zinc-blende AlAs in F-43m, neutral Al vacancy, 54-atom cell, As-rich by PET-OMat-S (machine-learned potential) → formation energy E_f 2.94 eV
Y2CI2 in P-3m1, ultrathin sheet, 3L by MS1 → calculated VBM–CBM gap 0.78 eV
PtPd2Ni5 in Pmm2, neutral Pd on the Pt site, 32-atom cell, chemical potentials of the pure elements by r2SCAN → formation energy E_f 0.32 eV
Ba4Mn3NiAs4N2 in P1 by r2SCAN (remark: doubtful: the cell and its end members may not have kept one structure) → mixing enthalpy with respect to C2/m Ba2Ni2As2N and C2/m Ba2Mn2As2N -223.4 meV/atom